First-principles data

## PbAt2 in R-3m, sheet, 1 layer
HLE17 results
electron affinity: 4.50 eV

## Ca2Cs2H2Cl3F in Fmmm, No. 69
PET-MAD-S 1.6 (machine-learned potential) results
bulk modulus: 30 GPa

## Ag2CdSiSeTe3 in Cm, (010) surface, 4.4 Å film
HISS+SOC results
calculated smallest direct gap: 2.803 eV

## NiGeP3 in Cc, No. 9, (010)-oriented surface, film thickness 15.8 Å
HISS results
calculated band gap: 0.00 eV

## Rh2ScSi in I4/mmm, No. 139
PET-OMAD-S (machine-learned potential) results
formation energy: -1.00 eV/atom

## Ba7Sb4O in C2/m, neutral Sb vacancy (7-fold site), 36-atom cell, from the pure elements
r²SCAN results
formation energy: 3.59 eV

## SnBiSe in P3m1
rVV10 results
lowest optical phonon at the zone centre (negative if imaginary): 37.55 cm⁻¹

## YGe in Pnma, No. 62, Sb incorporated on the Ge sublattice, substitution level 1/16
r²SCAN+SOC results
density of states within about 0.4 eV of the Fermi level: 0.439 states/eV per atom

## WV3Ta2 in R-3m, No. 166
PET-OMAD-S (machine-learned potential) results
volume: 15.2 Å³/atom

## Ga4CuNi3Ca2 in P-4m2, No. 115, neutral Ni vacancy (5-fold site), simulation box of 30 atoms
r²SCAN results
mean outward shift of the defect site's first shell of neighbours: -0.009 Å
largest shift of a host atom: 0.222 Å

## WTaSe4 in P-6m2, No. 187, neutral W on the Se site (next to 3 W), simulation box of 24 atoms
r²SCAN+rVV10 results
mean outward shift of the defect site's first shell of neighbours: -0.198 Å
largest shift of a host atom: 0.217 Å

## CaIrO3 in Cmcm
PBEsol results
density of states within about 0.4 eV of the Fermi level: 0.504 states/eV per atom
spin polarisation near the Fermi level: -4.92 %
largest spin moment on one atom: 0.233 μB